Computed values

ordered Hf₀.₅Ti₀.₅GeSi (C2, monoclinic)
functional: SevenNet-l3i5 (machine-learned potential)
remark: without LO-TO splitting
top optical phonon: 371 cm-1

ScInGaN₃ (P3m1, trigonal)
functional: PET-OMat-S+D3(BJ) (machine-learned potential)
remark: without LO-TO splitting
top optical phonon: 615 cm-1

Mg₅Zn₂O₇ (C2/m, monoclinic)
functional: MACE-MPA-0 (machine-learned potential)
remark: without LO-TO splitting
top optical phonon: 546 cm-1

TiCrC₂ (R-3m, rhombohedral)
functional: GGA-PBEsol
remark: without LO-TO splitting
top optical phonon: 735 cm-1